r2SCAN+rVV10 run on a shorted capacitor of polar (Pca21) ZrO2 (001) between N-ended TiN(111) electrodes, 8 cation planes thick, rock-salt TiN strained to fit the film, abrupt single-domain model, polarization counted from cubic fluorite, planes counted from the interface that the polarization points away from (remark: not checked against measurements; an electrode reconstructed) finished: out-of-plane polar cation–anion displacement in cation layer 2 = 0.37 angstrom, out-of-plane polar cation–anion displacement in cation layer 3 = 0.37 angstrom, out-of-plane polar cation–anion displacement in cation layer 4 = 0.38 angstrom, out-of-plane polar cation–anion displacement in cation layer 5 = 0.38 angstrom, out-of-plane polar cation–anion displacement in cation layer 6 = 0.40 angstrom, out-of-plane polar cation–anion displacement in cation layer 7 = 0.41 angstrom
PBEsol ΔSCF on r2SCAN+rVV10 geometries run on clean (0001) surface of β-Si3N4, C atom (bonded to H and 2 C, and to Si of the surface; one of 2 alike) of intact adsorbed pyridine, adsorbed at a surface density of 0.67 × 10¹⁴ per cm² (remark: not checked against measurements; the surface is metastable, as it has a lower form) finished: core-level C 1s binding-energy shift (relative to C bonded to H and 2 C in gaseous pyridine, the lower in binding energy of 2 such) = -1.07 eV
r2SCAN+rVV10 run on hydrogen-terminated silicon (110) with one Si-H bond per top-layer atom, etch step (*Si)(*SiH)SiF2 + HF(g) + HF(g) → (*Si)SiF3 + *SiH2 + HF(g) (HF breaking the Si-Si chain bond, with a second HF as the proton's relay; once the site has reacted with 1 HF), simulation box with 1.25 nm² in-plane area (remark: not checked against measurements) finished: co-adsorption energy of the two reactant molecules (negative if bound) = -0.73 eV, reaction energy E_rxn (separated reactants to separated products, best of the sites sampled) = -0.92 eV
r2SCAN molecular dynamics run on initially bare amorphous HfO2 surface modified by 5.0 added HCl per nm², recoil ejection of HfCl3 from the surface, 11.77 eV recoil along the outward surface normal applied to HfCl3 as a unit, bridging ligands included, 3 Hf-O and 2 Cl-Hf surface bonds, Hf 2.27 Å beneath the topmost atom, 1.19 nm² supercell, T = 0 K, single MD trajectory, fragment taken as the kicked atoms with any ligands carried along, less any that detached (remark: may be off, as the trajectory didn't conserve energy well; a learned potential made the glass) finished: surface-normal kinetic energy of the escaping fragment at 19.3 fs = 9.66 eV, surface-normal kinetic energy of the escaping fragment at 40.3 fs = 6.64 eV, surface-normal kinetic energy of the escaping fragment at 66.97 fs = 4.25 eV, surface-normal kinetic energy of the escaping fragment at 98.47 fs = 2.99 eV, surface-normal kinetic energy of the escaping fragment at 137.47 fs = 1.89 eV, surface-normal kinetic energy of the escaping fragment at 183.97 fs = 1.36 eV
PBE0-D3(BJ) on r2SCAN+rVV10 geometries run on non-crystalline CaMgSi2O6, reaction Si-O + HF → Si-F + H-O of one molecule with one Si-O bond, at one 1.6 Å bond between the attacked Si (bonded to 4 O) and the leaving O (bonded to 1 Si and 2 Ca, at 94° and 134° to the bond), selected for its low transition state (remark: barely checked against measurements; a learned potential made the glass; other bonds change too; probably about 0.2 eV too low, to judge by coupled cluster on molecules; the search is unsure in glasses with a metal; the attacked bond doesn't fully break) finished: E_TS (vs. free gas + empty glass) = -0.23 eV
PBEsol run on (101)-oriented alpha-cristobalite SiO2 with 4.9 Q3 Si-OH surface sites per nm², band of the Si-O stretch of OH bonded to Hf and Si (one mode per cell) at the reacting site before the step O-HfBr3* + H → O-HfBr2* + HBr (earlier: HfBr4 binds at O-H and loses Br as HBr), computational cell 1.6 nm² in area (remark: not checked against measurements; less sure, as it couples to atoms that were held) finished: absolute IR intensity A per cell (E-field perpendicular to the surface) = 35 km/mol
r2SCAN run on a-In–Ga–Zn–O with cation ratio In:Ga:Zn = 4:1:1, O atom (bonded to 3 In and 1 Zn; 3.84 Å from the defect) at an O vacancy holding one H (charge +1; as H on metal; the missing O was bonded to 3 In; nearest metals In at 2.1 Å, In at 2.2 Å, In at 2.9 Å, In at 3.7 Å and In at 3.7 Å) (remark: such values missed their lab check; a learned potential made the glass) finished: NQCC C_Q for ¹⁷O = -1.33 MHz, electric field gradient asymmetry parameter = 0.11
r2SCAN ΔSCF on r2SCAN+rVV10 geometries run on hydroxylated (111) surface of MgO with a bridging OH coverage of 13.1 nm⁻², Si atom (bonded to 2 H and 2 Cl, and to O of the surface) of intact adsorbed SiH2Cl2, adsorbed at a surface density of 1.09 × 10¹⁴ per cm² (remark: its lab check passed, but had no case like this; at best metastable, as a reacted form is lower; a bond of the surface opens) finished: Si 2p3/2 binding energy (referenced to the vacuum level of the adsorbate-free surface, calibrated to one measured line) = 104.91 eV
r2SCAN run on c-BN:O (F-43m) with O_N on 6.25% of N sites, 5.3×10²¹ cm⁻³, non-SOC calculation, ordered array of neutral impurities, host at its undoped r2SCAN lattice constants (remark: not checked against measurements) finished: Fermi level relative to the conduction band minimum of the undoped host at the same electron concentration with a jellium background = 1.132 eV
LDA run on polar orthorhombic (Pca21) Hf0.25Zr0.75O2 with Ga on 12.5% of the cation sites and compensating vacancies on 3.12% of the O sites, stress-free, one quasi-random Zr21Hf7Ga4O62 cell, single domain, axis 1 the long one and 3 along the polarization as counted from fluorite (remark: not checked against measurements; the polar phase is strongly distorted) finished: C11 = 297 GPa, C22 = 366 GPa, C33 = 371 GPa, C23 = 128 GPa, C13 = 112 GPa, C12 = 146 GPa
r2SCAN+rVV10 run on Ge(110) with one H bonded to every outermost Ge atom, etch step (*Ge)(*GeH)2Ge• + HCl(g) → (*Ge)(*GeH)2GeCl + H(g) (the dangling bond taking Cl from HCl), periodic surface cell, 1.36 nm² in area (remark: not checked against measurements) finished: ΔE_ads before reaction (negative if bound) = -0.22 eV, energy change of reaction, separated reactants to products after desorption = 0.76 eV
PBEsol + defect scattering theory run on Al4Ca [I4/mmm], defect formed when C substituted on the Ca site rearranges (remark: not checked against measurements; a host atom left its site as it relaxed; may depend on the cell's size) finished: average residual resistivity per at.% over crystal directions, dilute limit = 69.0 μΩ cm per at.%
r2SCAN run on Cu2O [Pn-3m], pair made of H in an interstitial position and a Na atom occupying a Cu lattice site, most stable geometry for each charge state (remark: not checked against measurements) finished: V_rel (q = 0) = 8.9 Å³
HSE06 ΔSCF on r2SCAN+rVV10 geometries run on bare (10-10) facet of hexagonal wurtzite ZnO, surface Zn atom (bonded to 3 O, and to I of the adsorbate; level with the adsorbate-free surface's top heavy atom) beside reacted SiH2I2 (split into H2ISi (on O and Zn) and I (on Zn)), adsorbed at a surface density of 0.75 × 10¹⁴ per cm² (remark: its lab check passed, but had no case like this; its calibration, in a metal, may not carry over; other products may be lower) finished: Zn 2p3/2 binding energy (referenced to the vacuum level of the adsorbate-free surface, calibrated to one measured line) = 1026.49 eV
r2SCAN+rVV10//rev-vdW-DF2 run on dissociation of adsorbed MoI4 into adsorbed MoI3 and I on the H-covered, Si-terminated Mo3Si(110) surface (14.8 H nm⁻²), slab area 1.35 × 10⁻¹⁴ cm² per cell (remark: the same calculation in rev-vdW-DF2 missed its lab check on clean surfaces' barriers; the layer rearranges into a higher form than its reference, and a lower one may exist) finished: E_TS relative to the gas-phase reactant = -2.71 eV, change in apparent activation energy relative to the clean surface, both measured from the gas phase = 0.80 eV
HSE06 (partly with r2SCAN force constants) + T-matrix run on ZnTe, P atom occupying a Zn lattice site, charge state +1 (remark: not checked against measurements; the defect's scattering is probably a little low; a charged defect's resonance can depend on the cell's size; from a small supercell, whose images affect the defect strongly) finished: lowest phonon scattering resonance frequency (sharp or broad) from phase-shift analysis = 1.0 THz